Simulation summary

We ran PBE on orthorhombic B₃PN₂ (space group No. 36) and found that its formation energy is -0.52 eV per atom.

We ran r²SCAN+D3(BJ) on Ge18SnSi (space group Cm) (remark: doubtful: it includes the strain energy of another functional's geometry) and found that its formation energy is 0.03 eV per atom.

We ran LAK on monoclinic HgP₄ (mercury phosphide) (space group No. 14) (remark: doubtful: it includes the strain energy of another functional's geometry) and found that its formation energy is 0.10 eV per atom.

We ran MACE-MPA-0 (machine-learned potential) on orthorhombic TaMo₂ReS₈ (tantalum molybdenum rhenium sulfide) (space group No. 44) (remark: doubtful: it includes the strain energy of another functional's geometry) and found that its formation energy is -0.78 eV per atom.

When hexagonal BaGe₃ (barium germanide) (space group No. 194) is calculated with SevenNet-l3i5 (machine-learned potential), the formation energy is -0.38 eV per atom.

We ran r²SCAN on hexagonal Au₃Ca₃PSb₂ (space group No. 174) and found that its formation energy is -0.87 eV per atom.

We ran PBEsol on monoclinic TiMo₂NiGe₈ (titanium molybdenum nickel germanide) (space group No. 6) and found that its formation energy is -0.22 eV per atom.

We ran MS2 on orthorhombic Mg₅Cd₂Se₇ (magnesium cadmium selenide) (space group No. 71) (remark: doubtful: it includes the strain energy of another functional's geometry) and found that its formation energy is -1.09 eV per atom.